Simulation summary

CO2 [P6322]
functional: PBEsol
theoretical band gap: 5.47 eV